* LiCaPr₅C₂Br₁₀ (Cm, monoclinic): DFT (r2SCAN) (remark: 4f moments left out) magnetic moment per atom 0.00 μ_B/atom
* YNiSi₃ (Cmmm, orthorhombic), (131) facet: DFT (r2SCAN) (remark: on (131), next to Ni, Si and Y) H₂ dissociated-state energy with the fragments next to each other (r2SCAN meta-GGA) -0.58 eV
* TiV2ZnC2 (P63/mmc), compare: mixture: DFT-PBEsol volume V from the PBE functional revised for solids (PBEsol) 11.16 Å3/atom, E_form at the PBEsol level -0.582 eV/atom
* La₅Os₂Si₂Sb₂O₃Br (P4mm, tetragonal): r2SCAN+rVV10 V/N 21.8 Å3/atom